DFT results

crystal; space group; system; functional; result
Pt3PdCo4; P4mm, no. 99; -; PET-OMat-S (machine-learned potential); compression modulus 174 GPa
HfZr2PdNi3P4; Pm, no. 6; -; r²SCAN; D(E) averaged from about 0.4 eV below to about 0.4 eV above E_F 0.294 states/eV per atom
Ca2LaAg2In7; R-3m; -; PBEsol; ΔE_f -0.37 eV atom⁻¹
CsRbBrI; P4/mmm; -; optB88-vdW; average volume per atom 50.1 Å³/atom
LaTlInYSe4; P2/m; on the lattice of LaTlInBiSe4; PBEsol; electron effective mass m* 0.71 m_0
Co2Ni3PtSi6; Pm, no. 6; -; PBEsol; D(E) averaged from about 0.4 eV below to about 0.4 eV above E_F 0.277 states/eV per atom
YPt4Ag; F-43m, no. 216; -; PET-OMat-S (machine-learned potential); lowest optical-branch frequency at the BZ center (negative for an imaginary mode) 45.78 cm-1
Nb6AlIn; Pm-3, no. 200; -; PET-MAD-S 1.6 (machine-learned potential); ΔE_f -0.14 eV atom⁻¹
KAgHgS2; C2/m, no. 12; +3% (010) biaxial strain, out-of-plane dimension fixed; r²SCAN; electron effective mass m* 0.23 m_0
Sr3PbS4; P4/mmm, no. 123; fixed Sr3CaS4 cell; LDA; electron effective mass m* 0.19 m_0
Ga6AlAsSb6; R3m; at 4 GPa; r²SCAN; D(E) averaged from about 0.4 eV below to about 0.4 eV above E_F 0.038 states/eV per atom
Ba2SBr2; R-3m, no. 166; fixed Pb2SBr2 cell; rev-vdW-DF2; "C33 66.21 GPa; C44 26.08 GPa; Poisson's ratio (Voigt–Reuss–Hill average) 0.375"